First-principles data

At the PET-MAD-S 1.6 (machine-learned potential) level, CuRu2Ti3 (space group P4/mmm, tetragonal) shows a heat of formation of -0.6 eV atom⁻¹.

According to PET-MAD-S 1.6+D3(BJ) (machine-learned potential), P8SeS3 (space group Cm, monoclinic) has a bulk elastic modulus of 30 GPa.

At the r2SCAN meta-GGA level, TaSi3CGe3 (space group R3m) shows an average DOS within approximately ±0.2 eV of the Fermi level of 0.373 states/eV per atom.

According to LDA (VWN), Ag3KSe2 (space group P-3m1, trigonal) has a m_e* of 0.31 m0.

According to DFT (PBEsol), Zr2Pt2PbSn (space group R3m) has an average volume per atom of 22 Å³/atom.

According to DFT (PBEsol), CoCN2 (space group P6_3/mmc, hexagonal) (remark: without LO-TO splitting) has a highest-frequency Γ mode without LO–TO splitting of 1935 cm^-1.

According to rVV10, W3MoSe2Te6 (space group P3m1) (+2.4% uniaxial strain along [1-100]) has a theoretical smallest direct gap of 0.233 eV.

According to TM, InAsO3 (space group R3m, rhombohedral) has a m_e* of 0.50 m0.

At the DFT (PBEsol) level, AlIn2PSb2 (space group Cm, monoclinic) (remark: without LO-TO splitting) shows a highest-frequency Γ mode without LO–TO splitting of 404 cm^-1.

According to LDA (VWN), ZnLiP (space group P4/nmm, tetragonal) has a theoretical smallest direct gap of 1.037 eV.

At the DFT-LDA level, SrGeNb2O8 (space group C2/m, monoclinic) ((001) plane strained biaxially by -1%) shows a theoretical smallest direct gap of 4.149 eV.

According to DFT (PBEsol), TaBiSr2O6 (space group C2/m, monoclinic) has a theoretical E_g of 2.3 eV.